First-principles data

P4mm BaTiO3(001) ferroelectric capacitor with SrO-terminated SrMoO3(001) top and bottom electrodes in short circuit, 17 cation planes thick, ending in TiO2, cubic perovskite SrMoO3 strained to fit the film, abrupt single-domain model, planes counted from the interface that the polarization points away from / r2SCAN+rVV10 (remark: not checked against measurements) / N(E_F) in cation plane 7 0.021 per eV per cation / N(E_F) in cation plane 8 0.00058 per eV per cation / N(E_F) in cation plane 9 0.071 per eV per cation / N(E_F) in cation plane 10 0.0016 per eV per cation / N(E_F) in cation plane 11 0.19 per eV per cation / N(E_F) in cation plane 12 0.0037 per eV per cation
wurtzite AlN(0001) film sandwiched between Ti-terminated TiN(111) electrodes under short-circuit conditions, thickness: 12 cation planes, electrodes: TiN (B1) strained to the film, model: abrupt single-domain, plane numbering: along P / r2SCAN+rVV10 (remark: not checked against measurements) / N(E_F) in cation plane 7 5.8e-07 per eV per cation / N(E_F) in cation plane 8 3.3e-06 per eV per cation / N(E_F) in cation plane 9 2.5e-05 per eV per cation / N(E_F) in cation plane 10 0.00015 per eV per cation / N(E_F) in cation plane 11 0.0014 per eV per cation / N(E_F) in cation plane 12 0.0037 per eV per cation